Calculated properties

Te on S's site beside a vacancy of S across the layer in free-standing monolayer 2H-WS2
functional: rev-vdW-DF2
ground-state charge for electron chemical potential at midgap: 0.00 e